Computed values

Formula	Space group	Case	Functional	Remark	Result
PtCuAg	P3m1, #156	-	r2SCAN	-	interband contribution to ε_2 at 3 eV 9.3; interband contribution to ε_2 at 5 eV 5.2
BaScO(AsO4)	C2/c, #15	-	r2SCAN	-	electron effective mass for density of states calculations 0.55 m0; CB effective density of states at room temperature 1e+19 cm^-3; energy separation between the two lowest conduction bands 1.11 eV; effective mass of holes 1.5 m0; m_dh* 9.8 m0; effective density of states in the valence band at room temperature 7.7e+20 cm^-3
C5H4N4S	Ibam, #72	-	r2SCAN+rVV10	-	NN H–N separation 1.03 Å; NN C–H separation 1.08 Å; NN C–N separation 1.31 Å; smallest carbon–carbon separation d_min 1.40 Å; NN C–S separation 1.66 Å
Lu211	Pnma, #62	-	r2SCAN	-	C11 256 GPa; C12 79.6 GPa; C13 103 GPa; C22 319 GPa; C23 69.7 GPa; C33 204 GPa
Pd3AuSn2	P-3m1	-	r2SCAN	-	intensity reflection coefficient at 450 nm 46 %; intensity reflection coefficient at 550 nm 55 %; intensity reflection coefficient at 633 nm 60 %; intensity reflection coefficient at 650 nm 63 %
TbAs	Fm-3m	-	r2SCAN	-	bare plasma frequency ω_pl 2.04 eV; Fermi velocity v_F (rms) 6.86 ×10⁵ m/s; ρ·λ 83.0 ×10⁻¹⁶ Ω m²
BaMgBe2F8	C2/m, #12	-	r2SCAN+SOC	-	valence-band spin splitting 0.00 meV; linear spin-splitting coefficient for holes 0.00 eV Å; energy separation of the spin-split conduction bands 0.00 meV; SOC-induced spin-splitting parameter α (conduction band) 0.00 eV Å
SrRu(BO3)2	R-3, #148	-	r2SCAN	-	4d orbital population per Ru atom (occupied states) 5.9; mean energy of the filled ruthenium 4d states measured from the valence band edge -3.76 eV; 2p orbital population per B atom (occupied states) 1.0; mean energy of the filled boron 2p states measured from the valence band edge -6.24 eV; 2p orbital population per O atom (occupied states) 5.0; mean energy of the filled oxygen 2p states measured from the valence band edge -4.66 eV
PrNi5	P6/mmm, #191	-	r2SCAN	-	Pr 5d projected DOS at the Fermi level (states/eV per Pr atom) 0.28; Ni 3d projected DOS at the Fermi level (states/eV per Ni atom) 0.69
SrNi4Ge4	I4/m, #87	-	r2SCAN	-	avg. Bader charge (Sr) 1.44 e; avg. Bader charge (Ni) -0.36 e; avg. Bader charge (Ge) 0.00 e
RbSrH2F	P4/mmm, #123	-	r2SCAN shifted to the HSE06 gap	-	refractive index in the long-wavelength limit 1.58; electronic dielectric constant 2.49; index of refraction n for 589 nm light 1.61; long-wavelength Δn 0.015; double refraction for 589 nm light 0.020; ν_d 23
PbMgNiF6	P-31c, #163	-	r2SCAN+U	-	Ni-projected spin moment magnitude from a calculation with spin-orbit coupling 1.75 μB
Mg2Pd5GaSi2	P4/mbm, #127	-	r2SCAN	-	electric field gradient V_zz at Mg -0.87 ×10²¹ V/m²; η of the EFG at Mg 0.94; Mg quadrupolar coupling constant C_Q (absolute value) 4.19 MHz; highest Mg NQR frequency 1.12 MHz; electric field gradient V_zz at Ga -0.95 ×10²¹ V/m²; η of the EFG at Ga 0.00
SrMn7O12	Im-3, #204	-	r2SCAN+U	-	real part of the dielectric function at 633 nm 2.6; ε″(633 nm) 3.5
Cu2MgO4	Imma	-	r2SCAN	-	Bader volume averaged over Cu sites 8.6 Å³; Bader volume averaged over Mg sites 4.3 Å³; Bader volume averaged over O sites 11.9 Å³
RbKEu2As2	P4mm, #99	-	r2SCAN+rVV10	-	electron effective mass for density of states calculations 0.48 m0; CB effective density of states at room temperature 8.3e+18 cm^-3; energy distance to the next-lowest conduction band with the same spin orientation 0.19 eV; energy distance to the bottom of the conduction band of opposite spin 0.12 eV; effective mass of holes 34 m0; m_dh* 33 m0
RbTl2MnCl6	P21/c	-	r2SCAN+U+rVV10	-	cell volume per atom 28.7 Å^3/atom
Sc2Ir3Al	Cmmm, #65	-	r2SCAN	-	hyperbolic bandwidth 0.00 eV; mean imaginary dielectric constant ε₂ due to interband transitions at wavelengths of 800 to 2500 nm 54
C14H10N6O4Zn	Cc, #9	-	r2SCAN+rVV10	-	hull distance 236 meV per atom; cohesive energy of the solid 5.17 eV atom⁻¹; crystal density 1.72 g/cm^3
Sc3Rh4Sb	R-3m, #166	-	r2SCAN	elastically unstable	C11 225 GPa; C12 140 GPa; C13 115 GPa; C33 237 GPa; C44 -7.3 GPa; C14 -37.5 GPa
Y3IrGa5	P-62m, #189	193Ir nuclear gamma resonance (NGR) spectrum	r2SCAN	-	Ir isomer shift relative to Ir metal 0.37 mm/s
α-BaAl2Ge2	-	-	r2SCAN	-	avg. Bader charge (Ba) 1.28 e; avg. Bader charge (Al) 1.61 e; avg. Bader charge (Ge) -2.25 e
Rb2TlGa3F12	R-3m, #166	-	r2SCAN	-	electron effective mass in the ab plane 1.0 m0; m_e* along c 37 m0
Ti3Mn2Co	P4/mmm, #123	-	r2SCAN	-	magnetic moment 0.10 μ_B/atom
FrAgPS3	C2/m	-	r2SCAN+rVV10 shifted to the HSE06 gap	-	RI at 589 nm (vibration direction 8° from a) 2.17; refractive index n_b at 589 nm 2.22; refractive index (589 nm, nearly ⊥ ab plane) 2.25
Sr3OS2	P-3m1, #164	-	HSE06	-	calculated band gap E_g 3.47 eV
Y4MgCu5	P4/mmm, #123	-	r2SCAN	-	NN Mg–Cu separation 2.80 Å; NN Y–Cu separation 2.98 Å
vanadium(II) phosphate	P21/c, #14	-	r2SCAN+U shifted to the HSE06 gap	-	direct-transition absorption onset at α = 1 × 10⁴ cm⁻¹ 3.58 eV; calculated absorption onset relative to the band gap 0.29 eV; direct-transition absorption onset at α = 10 × 10⁴ cm⁻¹ 5.60 eV; direct absorption coefficient at 589 nm 0.00 per μm; ideal solar conversion efficiency of a 0.5 micron thick PV cell without phonon-assisted absorption 1.0 %
Y3NbAl8	R3m, #160	-	r2SCAN	-	intensity reflection coefficient at 450 nm 56 %; intensity reflection coefficient at 550 nm 58 %; intensity reflection coefficient at 633 nm 59 %; intensity reflection coefficient at 650 nm 59 %
Y6Pd2N	P21/c, #14	-	r2SCAN	-	Y 4d projected DOS at the Fermi level (states/eV per Y atom) 1.12; Pd 4d projected DOS at the Fermi level (states/eV per Pd atom) 0.16; N 2p projected DOS at the Fermi level (states/eV per N atom) 0.076
Hf2Ag3	P4/nmm, #129	-	r2SCAN	-	5d orbital population per Hf atom (occupied states) 3.1; Hf 5d-band center vs. E_F (occupied states) -2.10 eV; 4d orbital population per Ag atom (occupied states) 9.7; Ag 4d-band center vs. E_F (occupied states) -5.59 eV
Pd8Au2As	P4/mmm, #123	-	r2SCAN	-	avg. Bader charge (Pd) 0.00 e; avg. Bader charge (Au) -0.16 e; avg. Bader charge (As) 0.28 e